Simulation summary

With HSE06, we obtain for rhombohedral thallium thulium yttrium sulfide Tl₄TmY₃S₈ [#166] (remark: 4f levels left out) a computed band gap with spin-orbit coupling of 1.84 eV.
With r²SCAN, we obtain for orthorhombic Ce₃NiPt₂InSn₂ [#38] a computed band gap with spin-orbit coupling of 0.00 eV.
Calculations on monoclinic yttrium tin telluride YSnTe₃ [#12] with HSE06 yield a computed band gap with spin-orbit coupling of 0.00 eV.
Calculations on orthorhombic hafnium chromium germanide HfCr₆Ge₆ [#38] with r²SCAN yield a computed band gap with spin-orbit coupling of 0.00 eV.
With r²SCAN, we obtain for monoclinic La₃Au₃Ga intermetallic [#12] a computed band gap with spin-orbit coupling of 0.00 eV.
Calculations on rhombohedral zirconium tin nitride Zr₆SnN [#148] with r²SCAN yield a computed band gap with spin-orbit coupling of 0.00 eV.
With r²SCAN, we obtain for Ra2BiCmO6 [C2/m] a computed band gap with spin-orbit coupling of 0.60 eV.
With HSE06, we obtain for monoclinic tin iridium telluride SnIr₂Te₆ [#12] a computed band gap with spin-orbit coupling of 0.00 eV.